{"formula": "O interstitial near the SiO2/Si3N4 interface", "case": "site in a-Si3N4 at 0.5 Å from interface no. 1, coordinated by 2 Si in the +1 state and by 2 Si in the -2 state", "xc": "HSE06", "remark": "one site in one model; the defect moves or rebonds away from this site; its depth differs with its charge; this method missed its lab check; includes rebonding", "E − E_V of amorphous Si3N4 for the vertical -1 → -2 transition [eV]": 4.16, "E_relax after vertical transition (-1 → -2) [eV]": 2.32, "E − E_V of amorphous Si3N4 for the vertical -2 → -1 transition [eV]": 0.23, "E_relax after vertical transition (-2 → -1) [eV]": 1.61, "1D configuration coordinate offset ΔQ, charge states -1/-2 [amu^½ Å]": 6.4}